| formula | space group | functional | result | lab value |
|---|---|---|---|---|
| C15 CaIr2 | No. 227 | DFT (r2SCAN) | crystal density 13.21 g/cm^3; energy relative to competing phases 21 meV/atom; E_coh per atom 5.97 eV/atom; electronic DOS g(EF) 0.61 per eV per atom | - |
| Ca16Ge15O48N | No. 2 | r2SCANh | crystal density 5.09 g/cm^3; energy relative to competing phases 183 meV/atom | - |
| Mg2GeSiN4 | No. 82 | DFT (r2SCAN) | crystal density 3.83 g/cm^3; energy relative to competing phases 32 meV/atom; E_coh per atom 4.91 eV/atom | - |
| chalcopyrite AgAlS2 | I-42d | DFT (r2SCAN) | crystal density 3.89 g/cm^3; energy relative to competing phases -79 meV/atom; E_coh per atom 4.01 eV/atom | density 3.94 g/cm³ (chalcopyrite) |
| olivine-type beryllium aluminate | - | DFT (r2SCAN) | crystal density 3.71 g/cm^3; energy relative to competing phases -16 meV/atom; E_coh per atom 6.42 eV/atom | density 3.76 g/cm³ (chrysoberyl, 298 K) |
| Ba6La2Ga4O15 | No. 9 | DFT (r2SCAN) | crystal density 6.23 g/cm^3; energy relative to competing phases -1 meV/atom; E_coh per atom 5.57 eV/atom | - |
| Mg7Hg8SnSi16As32 | No. 82 | HSEsol | crystal density 5.27 g/cm^3; energy relative to competing phases 27 meV/atom | - |
| AgHg2GaSe4 | No. 121 | DFT (r2SCAN) | crystal density 6.84 g/cm^3; energy relative to competing phases 5 meV/atom; E_coh per atom 2.49 eV/atom; electronic DOS g(EF) 0.00 per eV per atom | - |
| ScFeGa5 | No. 123 | DFT (r2SCAN) | crystal density 6.58 g/cm^3; energy relative to competing phases -12 meV/atom; E_coh per atom 3.63 eV/atom; electronic DOS g(EF) 0.26 per eV per atom | - |
| Cu2SiS3 | No. 36 | r2SCAN+rVV10 | crystal density 4.03 g/cm^3; energy relative to competing phases 6 meV/atom; E_coh per atom 4.27 eV/atom | density 3.81 g/cm³ (high-temperature form) |
| KCuZnTe2 | No. 119 | DFT (r2SCAN) | crystal density 5.15 g/cm^3; energy relative to competing phases 36 meV/atom; E_coh per atom 2.78 eV/atom | KCuZnTe2 (tetragonal, I4/mmm): density 5.172 g/cm³ (X-ray density) |
| TaGe | No. 62 | DFT (r2SCAN) | crystal density 12.71 g/cm^3; energy relative to competing phases 264 meV/atom; E_coh per atom 5.95 eV/atom; electronic DOS g(EF) 0.67 per eV per atom | - |
| BeCdSn2As4 | No. 121 | DFT (r2SCAN) | crystal density 5.46 g/cm^3; energy relative to competing phases 12 meV/atom; E_coh per atom 3.07 eV/atom | - |
| MgCd4S5 | P3m1 | DFT (r2SCAN) | crystal density 4.24 g/cm^3; energy relative to competing phases 8 meV/atom; E_coh per atom 3.05 eV/atom | - |
| Bi2Cd3Al2Te3 | R3m | r2SCAN+rVV10 | crystal density 5.93 g/cm^3; energy relative to competing phases 13 meV/atom; E_coh per atom 2.70 eV/atom | - |
| antiperovskite Li3OBr | Pm-3m | r2SCAN+rVV10 | crystal density 3.18 g/cm^3; energy relative to competing phases 34 meV/atom; E_coh per atom 3.70 eV/atom | - |